Calculated properties

Crystal; System; Method; Remark; Result
AbC BcA-stacked SnSSe/SnSe2 heterobilayer with SnSSe on top, ordered S-Sn-Se from the bottom; sites lettered from the bottom, anions in capitals, strained to a common lattice; LDA; not checked against measurements; "absolute VBM position (referenced to the vacuum above) -5.778 eV; E_CBM w.r.t. the vacuum above the top surface -5.542 eV"
2D NbOBr2 (monolayer, NbOI2 prototype); at +2% strain along the metal-oxygen chain axis with the other axis held, relaxed from a polar start; r2SCAN+rVV10; not checked against measurements; "valence band maximum relative to the vacuum above (at X) -5.953 eV; E_CBM at Y w.r.t. the vacuum above the top surface -4.695 eV"
antiparallel bilayer in AbC AcB stacking made of CdI2-type ZnBr2 lying on SnS2; sites lettered from the bottom, anions in capitals, strained to a common lattice; HSE06 on r2SCAN+rVV10 geometries; not checked against measurements; "VBM vs. upper vacuum level (at 0.32 of Γ→M) -7.384 eV; fraction of the VBM probability density in layer 1 from the bottom 98 %; fraction of the VBM probability density in layer 2 from the bottom 2 %; E_CBM(M) − E_vac (top side) -4.901 eV; proportion of the conduction-band-edge state localised in layer 1 from the bottom 99 %; proportion of the conduction-band-edge state localised in layer 2 from the bottom 1 %"
GaSe-type Ga2SSe homobilayer with S-terminated inner faces and Se-terminated outer faces in AbbA CbbC stacking, Ga pairs in the middle of each layer; sites lettered from the bottom, anions in capitals; r2SCAN+rVV10; not checked against measurements; "highest valence-band energy minus the top-side vacuum energy, at 0.14 of the way from the Γ point to the K point -5.838 eV; fraction of the VBM probability density in layer 1 from the bottom 50 %; fraction of the VBM probability density in layer 2 from the bottom 50 %; E_CBM(M) − E_vac (top side) -3.671 eV; proportion of the conduction-band-edge state localised in layer 1 from the bottom 50 %; proportion of the conduction-band-edge state localised in layer 2 from the bottom 50 %"
HfSSe (S/Hf/Se, bottom to top) atop monolayer HfS2, AbC AcB stacking; sites lettered from the bottom, anions in capitals, strained to a common lattice; r2SCAN+rVV10; not checked against measurements; "VB edge position at Γ relative to E_vac on the upper side -6.069 eV; fraction of the VBM probability density in layer 1 from the bottom 0.00 %; fraction of the VBM probability density in layer 2 from the bottom 100 %; E_CBM(M) − E_vac (top side) -5.094 eV; proportion of the conduction-band-edge state localised in layer 1 from the bottom 81 %; proportion of the conduction-band-edge state localised in layer 2 from the bottom 19 %"
2D SnTe (monolayer, SnS prototype); at +2% strain along the zigzag axis with the other axis held, relaxed from a polar start; HSE06 on r2SCAN+rVV10 geometries; not checked against measurements; "VBM vs. top-side vacuum level at fractional position 0.80 along Γ–X, counted from Γ -4.519 eV; conduction band minimum relative to the vacuum above (at 0.80 of the way from Γ to X) -3.338 eV"
an antiparallel bilayer of GaSe-type AlTe in AbbA CbbC stacking; sites lettered from the bottom, anions in capitals; optB86b-vdW; not checked against measurements; "absolute VBM position (referenced to the vacuum above) -5.176 eV; E_CBM w.r.t. the vacuum above the top surface -3.733 eV"
an antiparallel bilayer of GaSe-type AlSe on HfSe2 in AbC AccA stacking; sites lettered from the bottom, anions in capitals, strained to a common lattice; optB86b-vdW; not checked against measurements; "absolute VBM position (referenced to the vacuum above) -5.578 eV; E_CBM w.r.t. the vacuum above the top surface -5.061 eV"
AbA Ba-stacked BP on MoSSe, with the MoSSe atomic planes S, Mo, Se from the bottom up; sites lettered from the bottom, anions in capitals, strained to a common lattice; r2SCAN+rVV10; not checked against measurements; "E_v(K) vs. top-surface vacuum level -5.366 eV; fraction of the VBM probability density in layer 1 from the bottom 1 %; fraction of the VBM probability density in layer 2 from the bottom 99 %; E_CBM at K w.r.t. the vacuum above the top surface -4.226 eV; proportion of the conduction-band-edge state localised in layer 1 from the bottom 7 %; proportion of the conduction-band-edge state localised in layer 2 from the bottom 93 %"
an antiparallel bilayer of Sb2Te3 in AbCaB CbAcB stacking; sites lettered from the bottom, anions in capitals; rev-vdW-DF2; not checked against measurements; "absolute VBM position (referenced to the vacuum above) -4.895 eV; E_CBM w.r.t. the vacuum above the top surface -4.459 eV"
monolayer boron phosphide on a polar monolayer of α-In2Se3-type Ga2Se3; 2×2 on √3×√3 cells, rotated by 30°, the polar layer strained to fit, the polar layer's dipole towards boron phosphide, which lies on its fourfold side; HSE06 on r2SCAN+rVV10 geometries; not checked against measurements; "valence band maximum relative to the vacuum above (at 0.41 of the way from Γ to K in the supercell's folded zone) -4.986 eV; fraction of the VBM probability density in layer 1 from the bottom 100 %; fraction of the VBM probability density in layer 2 from the bottom 0.00 %; conduction band minimum relative to the vacuum above (at K in the supercell's folded zone) -4.126 eV; proportion of the conduction-band-edge state localised in layer 1 from the bottom 3 %; proportion of the conduction-band-edge state localised in layer 2 from the bottom 97 %"
bilayer of α-In2Se3-type Ga2Te3 (fourfold side down) in AbBcA CbBaC stacking; sites lettered from the bottom, anions in capitals; rev-vdW-DF2; "not checked against measurements; rough, as the gap is nearly or fully closed; a layer's own planes slip at some shifts, so it may keep its form only by symmetry"; "absolute VBM position (referenced to the vacuum above) -5.270 eV; E_CBM w.r.t. the vacuum above the top surface -5.316 eV"
GaS monolayer on a polar CuBiP2S6 monolayer; √3×√3 on 1×1 cells, rotated by 30°, the polar layer strained to fit, the polar layer's dipole towards GaS, which lies on its side with the Cu; r2SCAN+rVV10; not checked against measurements; "valence band maximum relative to the vacuum above (at 0.47 of the way from Γ to M in the supercell's folded zone) -5.979 eV; fraction of the VBM probability density in layer 1 from the bottom 96 %; fraction of the VBM probability density in layer 2 from the bottom 4 %; CBM relative to the vacuum level above, at M of the folded supercell Brillouin zone -3.755 eV; proportion of the conduction-band-edge state localised in layer 1 from the bottom 6 %; proportion of the conduction-band-edge state localised in layer 2 from the bottom 94 %"
6L MoS2 with AbA/CaC/BcB/CaC/AbA/BcB stacking; sites lettered from the bottom, anions in capitals; rev-vdW-DF2; not checked against measurements; "absolute VBM position (referenced to the vacuum above) -5.618 eV; E_CBM w.r.t. the vacuum above the top surface -4.722 eV"
bilayer of GaSe-type Ga2SSe (Se-Ga-Ga-S from the bottom) on GaS in AbbA CbbC stacking; sites lettered from the bottom, anions in capitals, strained to a common lattice; HSE06 on r2SCAN+rVV10 geometries; not checked against measurements; "highest valence-band energy minus the top-side vacuum energy, at 0.17 of the way from the Γ point to the K point -6.512 eV; fraction of the VBM probability density in layer 1 from the bottom 37 %; fraction of the VBM probability density in layer 2 from the bottom 63 %; E_CBM(M) − E_vac (top side) -3.838 eV; proportion of the conduction-band-edge state localised in layer 1 from the bottom 92 %; proportion of the conduction-band-edge state localised in layer 2 from the bottom 8 %"
parallel (P) GaSe-type AlSe on ZrS2, stacked AbC BccB from bottom to top; sites lettered from the bottom, anions in capitals, strained to a common lattice; optB86b-vdW; not checked against measurements; "absolute VBM position (referenced to the vacuum above) -6.017 eV; E_CBM w.r.t. the vacuum above the top surface -5.315 eV"
parallel-stacked bilayer WSi2N4 (AbBcBbA BcCaCcB); under a vertical pressure of 4 GPa, sites lettered from the bottom, anions in capitals; optB86b-vdW; not checked against measurements; "absolute VBM position (referenced to the vacuum above) -4.939 eV; E_CBM w.r.t. the vacuum above the top surface -3.199 eV"
a bilayer of SnSSe (Se-Sn-S from the bottom) on ZrSe2 in AbC BcA stacking; sites lettered from the bottom, anions in capitals, strained to a common lattice; r2SCAN+rVV10; not checked against measurements; "VB edge position at Γ relative to E_vac on the upper side -6.273 eV; fraction of the VBM probability density in layer 1 from the bottom 99 %; fraction of the VBM probability density in layer 2 from the bottom 1 %; E_CBM(M) − E_vac (top side) -5.625 eV; proportion of the conduction-band-edge state localised in layer 1 from the bottom 73 %; proportion of the conduction-band-edge state localised in layer 2 from the bottom 27 %"